With ωB97X-D3(BJ), we obtain for the product complex of the gas-phase reaction MoH2Cp2 + Si(NH2)4 → MoH(NH2)Cp2 + SiH(NH2)3 (singlet; second reactant: a molecular model of an amino group; surface modeled: silicon nitride) a r_Si–H (bond formed during the reaction) of 1.49 Å and a Mayer bond order (MBO) of the Si–H bond created during the reaction of 0.93.
With r2SCAN on r2SCAN+rVV10 geometries, we obtain for an N atom (in C5H9N2, which has no bond to the surface; bonded to 3 C; one of 2 alike) of reacted 1,3-dimethylimidazol-2-ylidene (turned into C5H9N2 (with H from the slab, with no bond to the surface)) on fully oxygen-covered TiN(111), with the O adatoms extending the N sublattice and a third of them carrying H (coverage 1.08 per nm²) (remark: an idealized termination; other products may be lower) a N Bader charge (ground state) of -1.32 e.
With r2SCAN+rVV10, we obtain for Y-doped anatase TiO₂ with 2 Y on the Ti sublattice and 2 Li at interstitial sites per 8 f.u. (lowest arrangement found, stress-free) (remark: this method missed its lab check; the anatase cell is partly reconstructed; these methods wrongly put other TiO2 phases below rutile) a total energy referenced to the rutile polymorph of -49.1 meV per formula unit.
Calculations on the gas-phase oxygen transfer MoO2Cl2 + CO → MoOCl2 + CO2 with CCSD(T)//ωB97X-D3(BJ) (remark: the same calculation in ωB97M-V missed its lab check on transition metals' reaction enthalpies) yield a molar reaction enthalpy Δ_rH at T = 298 K of 71.9 kJ mol⁻¹.
Calculations on wurtzite AlN alloyed with Ca and Ta at 25% and 12.5% of the cation sites, respectively (stress-free, one quasi-random Al30Ca12Ta6N48 cell) with HSE06 on r2SCAN+rVV10 geometries (remark: this method missed its lab check) yield a calculated band gap (counting any defect levels) of 2.88 eV.
With PBEsol on rescaled r2SCAN geometries, we obtain for cleavage fracture on (111) planes in cubic purple gold (Fm3̄m) (fluorite-type structure, cut between atomic planes 1.73 Å apart, with Al outermost on both sides) (remark: not checked against measurements) a work of cleavage into two relaxed (1×1) surfaces of 2.45 J m-2, an unrelaxed cleavage energy (total for both faces) of 2.50 J m-2 and a maximum traction under rigid separation (estimated at the r2SCAN peak-traction opening) of 17.0 GPa.
With scalar-relativistic r2SCAN, we obtain for a neutral Ga atom interacting with a neutral Sr atom in vacuum (lowest electronic state found, relative to the separate atoms) (remark: not checked against measurements) an interaction potential at an internuclear distance of 1.2 Å of 62.02 eV, an interaction potential at an internuclear distance of 1.3 Å of 42.18 eV, an interaction potential at an internuclear distance of 1.4 Å of 28.96 eV, an interaction potential at an internuclear distance of 1.5 Å of 20.10 eV, an interaction potential at an internuclear distance of 1.6 Å of 14.11 eV and an interaction potential at an internuclear distance of 1.8 Å of 7.047 eV.
Calculations on RuOF on Ru(0001) with detailed balance with unit sticking on r2SCAN+rVV10//rev-vdW-DF2 (remark: the same calculation in rev-vdW-DF2 missed its lab check on binding energies; may be bound too weakly, as this method favours another spin) yield a log10(k_des/s⁻¹) at 200 °C of -37.9, a log10(k_des/s⁻¹) at 300 °C of -28.3 and a log10(k_des/s⁻¹) at 400 °C of -21.5.
Calculations on AsH₃ on hydroxylated α-Al₂O₃(0001) with 15.3 bridging OH per nm² (coverage 0.73 per nm², intact) with ωB97M-V//r2SCAN+rVV10 (remark: not checked against measurements) yield a binding energy to the surface (negative if bound) of -0.34 eV.
Calculations on an antiparallel bilayer of PtS2 in AbC CbA stacking (under a vertical pressure of 2 GPa, sites lettered from the bottom, anions in capitals) with DFT (LDA) (remark: not checked against measurements) yield an enthalpy relative to the AbC AcB stacking configuration of 236.29 meV per unit cell and a vertical separation between the closest atomic planes of neighboring layers of 3.337 Å.
With DD-PBE0 + transition-state theory with r2SCAN prefactors, we obtain for oxygen vacancy in amorphous Ga₂O₃ (mean over samples) (remark: a learned potential made the glass; not checked against measurements) an effective activation energy of defect diffusion, charge state +2, 100 to 400 °C of 1.78 eV.
With r2SCAN+rVV10, we obtain for NH adsorbed on amorphous HfO2 with 6.7 OH per nm² (coverage 0.84 per nm², intact) (remark: one small patch, and a learned potential made the glass; a bond of the surface opens) a Bader net charge on the adsorbed molecule or its fragments of -0.42 e, a vacuum level shift upon adsorption of -0.03 eV and an unsigned net spin moment of the adsorbate by Hirshfeld population analysis of 0.00 Bohr magnetons.
With DFT (r2SCAN), we obtain for polar orthorhombic (Pca21) Hf0.5Zr0.5O2 with Y on 6.25% of the cation sites, compensating vacancies on 1.56% of the O sites and uncompensated vacancies on 1.56% of the O sites (stress-free, one quasi-random Hf15Zr15Y2O62 cell) (remark: not checked against measurements) an a lattice parameter of 5.279 Å, a unit-cell parameter b of 5.068 Å and a lattice parameter c of 5.098 Å.
With B2GP-PLYP-D3(BJ)//ωB97X-D3(BJ), we obtain for gaseous AlCl2(NC4H8) (name: dichloro(pyrrolidino)aluminium) (remark: not checked against measurements) an adiabatic ionisation energy of 8.11 eV, an adiabatic electron affinity of 0.66 eV and an E(neutral) − E(anion) at the anion's equilibrium geometry of 1.78 eV.
With DD-PBE0 on HSE06 geometries, we obtain for the B(Ga)-V(Ga) complex in gallium(III) nitride (charge -2, spin 1/2, about C1 symmetry, nucleus: N with 1 B at 1.66 Å and 3 Ga at 1.99 to 2.00 Å, 2.5 Å from the atom with the most spin) an isotropic hyperfine parameter A_iso of ¹⁴N of 16.7 MHz, a ¹⁴N anisotropic hyperfine constant b (A∥ = a + 2b) of 3.75 MHz, a ¹⁴N quadrupole coupling constant e²qQ/h of 0.79 MHz and a net spin within the atom's Voronoi cell of 0.071 electrons.
Calculations on cubic La₄As₃ (I4̄3d) (r2SCAN structure) with LAK (remark: without dispersion, so weakly bound layers or chains may lie too far apart) yield a Sharvin conductance per unit area through the (001) plane of 0.331 ×10¹⁵ S/m², a Sharvin conductance per unit area through the (110) plane of 0.323 ×10¹⁵ S/m² and a Sharvin conductance per unit area through the (111) plane of 0.325 ×10¹⁵ S/m².